Calculated properties

compound & case & functional & mixing energy relative to isostructural HfTiSe4 and ZrTiSe4 sheets [meV atom⁻¹] \\
\hline
ordered Hf0.25Zr0.25Ti0.5Se2 & freestanding sheet & r²SCAN & 0.235 \\